LiNiRuGe (space group P4/nmm) by DFT-r2SCAN => vF (rms) 4.62 10⁵ m/s, largest plasma frequency divided by the smallest 1.41
Ga2IBr4Cl3 (space group P2) by rev-vdW-DF2 => ΔHf -0.75 eV/atom
NbSe2Br2 (space group C2/m) by an independent-particle absorption spectrum (r²SCAN+rVV10, shifted to HSE06's gap) => birefringence value (Δn) at λ = 589 nm 0.353, RI at 589 nm 2.86, calculated absorption onset relative to the band gap 0.10 eV
Sr2La2Sb3 (space group I-4) by DFT-r2SCAN => magnetic moment 0.00 Bohr magnetons per atom
OsIr3Al4 (space group Im-3m) by DFT-r2SCAN => κe at 300 K 401 W m-1 K-1
chalcopyrite copper gallium diselenide by DFT-r2SCAN => effective mass of electrons 0.09 m₀
LaNi2Bi2 (space group P4/nmm), compare: mixture by BEEF-vdW => energy of formation ΔEf at the BEEF-vdW level -0.372 eV/atom, σ(ΔEf) over the BEEF-vdW ensemble 0.153 eV/atom, ensemble spread of the energy of decomposition into competing phases 93 meV/atom, proportion of ensemble members predicting it to be more stable than the competing-phase mixture 35 %
PbMg(CO3)2 (space group R32) by DFT-r2SCAN => highest zone-centre vibrational wavenumber excluding the longitudinal-optical (LO) shift 1453 cm⁻¹, position of the strongest Raman peak between 120 and 400 cm⁻¹ 259 cm⁻¹, dS/dΩ of the strongest Raman line within 120–400 cm⁻¹ 21.7 10⁻⁹ per cm and steradian, combined scattering efficiency of all Raman peaks from 120 to 400 cm⁻¹ (longitudinal optical phonons omitted) 50.0 10⁻⁹ per cm and steradian, area of the most intense Raman band in the 120–400 cm⁻¹ range as a percentage of the full-spectrum area 7 %
LuCoC (space group P42/mmc) by r²SCAN+rVV10 => D_calc 9.64 g/cm3, decomposition energy ΔEd (compound minus competing phases) -21 meV/atom, electronic DOS g(EF) 0.38 per eV per atom
Ta2B (space group I4/m) by anisotropic Eliashberg theory in PBEsol => critical temperature within the anisotropic Migdal–Eliashberg formalism 0.4 K [experimental value: Ta2B (C16 (Al2Cu type), I4/mcm): superconducting temperature = 3.12 K]
SrBeI4 (space group I41/a) by r²SCAN+rVV10 => calculated direct band gap 3.78 eV
PbReO4I (space group P3m1) by r²SCAN+rVV10 => volume per atom 19.2 Å^3/atom
barium oxide (space group F-43m) by DFT-HSE06 => calculated direct band gap 4.89 eV, D_calc 4.93 g/cm3, decomposition energy ΔEd (compound minus competing phases) 53 meV/atom [experimental value: BaO (Fm-3m): density = 5.992 g/cm³; BaO (NaCl type, Fm-3m): smallest direct gap = 3.98 eV (single crystal, 2 K, direct gap at X point)]
protactinium tetrachloride (space group I41/amd) by DFT (LDA) => TD-DFT optical penetration depth δp at λ = 30.4 nm 58.7 nm, TD-DFT optical penetration depth δp at λ = 58.4 nm 9.4 nm, reflectance at a wavelength of 30.4 nm from time-dependent density functional theory 0.62 %, reflectance at a wavelength of 58.4 nm from time-dependent density functional theory 9.3 %, ratio of the absorption depth at 30.4 nm to that at 58.4 nm 6.2
SnNb2O6 (space group C2/c) by a learned potential, Reuss's bound at 300 K, on a structure that the potential relaxed and DFT didn't => Reuss bulk modulus at 300 K from a machine-learning interatomic potential 106.9 GPa
Na2H(OH) (space group Cm) by DFT-PBEsol => e33,max 1.08 C/m2, maximum electromechanical coupling coefficient k_t² 30.1 %, k²_max (thickness-shear mode) 51.7 %, largest thin-film transverse piezoelectric coefficient e31,f 1.65 C/m2, maximum energy harvesting figure of merit e31,f²/ε 14.9 GPa
CaNi2Si2 (space group I4/mmm) by DFT-r2SCAN => width of the spectral range with hyperbolic behavior 0.00 eV, CIE 1976 lightness (L*) 72, smallest principal plasma frequency ħω_p 5.46 eV
simmonsite Na2LiAlF6 by r²SCAN+rVV10 => magnetic moment 0.00 Bohr magnetons per atom
ScTeI (space group P21/m) by r²SCAN+D4 => electron effective mass for density of states calculations 2.79 m₀, closest approach in energy of the next band to the lowest conduction band in the vicinity of the CBM 0.00 eV, electron effective mass in the lightest direction 0.87 m₀, effective electron mass mn* in the direction of largest mass 5.97 m₀, vertical energy gap from the conduction band edge to the next band up 0.07 eV, hole DOS mass 1.21 m₀
Hg2AsCl (space group Pmma) by DFT-HSE06 => calculated energy gap 1.03 eV
NbS2ICl (space group P-1) by vdW-DF-cx => D_calc 4.29 g/cm3, decomposition energy ΔEd (compound minus competing phases) 6 meV/atom
LiCaSb (space group Pnma) by DFT-HSE06 => calculated energy gap 1.22 eV
HgIn2S4 (space group Fd-3m), temperature: 300 by DFT-r2SCAN => maximum directional lattice thermal conductivity at 300 K from the Boltzmann transport equation with r2SCAN 1.59 W m-1 K-1, lowest directional κL at 300 K (r2SCAN, phonon BTE) 1.59 W m-1 K-1, lattice thermal conductivity anisotropy ratio κ_max/κ_min at 300 K (BTE, r2SCAN) 1.00, directionally averaged lattice thermal conductivity κl at 300 K for a monoisotopic composition (Peierls–Boltzmann equation, r2SCAN) 1.59 W m-1 K-1, average phonon linewidth-to-frequency ratio at 300 K from the Boltzmann transport equation with r2SCAN 3.8 %, fraction of the phonon thermal conductivity carried by interband tunneling at 300 K (r2SCAN BTE) 17 %
CdSc2Se4 (space group Fd-3m) by r²SCAN+rVV10 => electron effective mass for density of states calculations 0.24 m₀, electron effective mass in the lightest direction 0.26 m₀, effective electron mass mn* in the direction of largest mass 0.26 m₀, vertical energy gap from the conduction band edge to the next band up 0.79 eV, hole DOS mass 1.78 m₀, minimum eigenvalue of the hole effective-mass tensor 0.71 m₀
Hg2Te3O8 (space group C2/c) by DFT-HSE06 => εs 22.3
molybdenum dichloride dioxide (space group Cc) by DFT-HSE06 => calculated energy gap 3.17 eV
rock-salt YSb (space group Fm-3m) by r²SCAN+rVV10 => magnetic moment 0.00 Bohr magnetons per atom
Sc2SnC (space group P63/mmc) by DFT-r2SCAN => volume-normalized absorption cross-section of a small spherical particle in water, averaged over λ = 700–1350 nm 4.9 μm² per μm³, volume-normalized absorption cross-section of a small spherical particle in water, averaged over λ = 400–700 nm 18.0 μm² per μm³
Sr4SiAs4 (space group P-43m), spin polarisation off by r²SCAN+rVV10 => volume per atom 28.4 Å^3/atom
HoZn (space group Pm-3m) by DFT-r2SCAN => D_calc 8.70 g/cm3, decomposition energy ΔEd (compound minus competing phases) -34 meV/atom, electronic DOS g(EF) 0.95 per eV per atom
Rb2NaInF6 (space group Fm-3m) by the Bethe-Salpeter equation (on r²SCAN's bands) => Eb^BSE (lowest singlet exciton) 2.104 eV, energy of the first bright exciton relative to the lowest singlet exciton 398 meV, total oscillator strength of the first bright excitonic transition 5.93 per nm³, oscillator strength f of the lowest-energy bright exciton, maximized over light polarization 5.9 per nm³, singlet–triplet exchange splitting of the lowest exciton 565.6 meV
MgTi2N3 (space group Immm) by DFT-r2SCAN => calculated energy gap 0.00 eV